Computed values

[rVV10] NbS8Ta3 (space group P-3m1, #164), sheet, 1 ML (remark: doubtful): density of electronic states g(E) within roughly 0.2 eV on either side of the Fermi level = 0.504 states/eV per atom
[DFT (PBEsol)] AlMoTi2 (space group Fm-3m, #225), (110) slab, 8.9 Å thick layer: density of electronic states g(E) within roughly 0.2 eV on either side of the Fermi level = 1.034 states/eV per atom
[WC] Nb2Mo3 (space group C2/m): density of electronic states g(E) within roughly 0.2 eV on either side of the Fermi level = 0.552 states/eV per atom
[DFT (PBEsol)] HfNb2 (space group P-3m1, #164), (11-20) slab, 7.1 Å thick layer: density of electronic states g(E) within roughly 0.2 eV on either side of the Fermi level = 1.492 states/eV per atom
[DFT (LDA)] C49 Si2Ti (space group Cmcm, #63), (001) slab, 5.3 Å thick layer: density of electronic states g(E) within roughly 0.2 eV on either side of the Fermi level = 0.454 states/eV per atom
[DFT (PBEsol)] L11 PtCu (space group R-3m), (11-20) surface, 9.6 Å film: density of electronic states g(E) within roughly 0.2 eV on either side of the Fermi level = 0.570 states/eV per atom
[DFT (PBE)] L10 NiFe (space group P4/mmm), (101) surface, 8.1 Å film: density of electronic states g(E) within roughly 0.2 eV on either side of the Fermi level = 0.844 states/eV per atom, spin polarization near the Fermi level = -63.35 %, largest local spin magnetic moment μ_spin = 2.862 Bohr magnetons
[DFT (PBE)] O4VW (space group Cmmm, #65), (010) slab, 10.3 Å thick layer: density of electronic states g(E) within roughly 0.2 eV on either side of the Fermi level = 0.493 states/eV per atom, spin polarization near the Fermi level = 48.88 %, largest local spin magnetic moment μ_spin = 1.795 Bohr magnetons